First-principles data

La3RuSn2 (Pnma) / DFT-r2SCAN / Bader partial charge averaged over La sites: 1.31 e / Bader partial charge averaged over Ru sites: -1.26 e / Bader partial charge averaged over Sn sites: -1.33 e
PdAuZn2 (Pmma) / DFT-r2SCAN / Bader partial charge averaged over Pd sites: -0.46 e / Bader partial charge averaged over Au sites: -0.64 e / Bader partial charge averaged over Zn sites: 0.55 e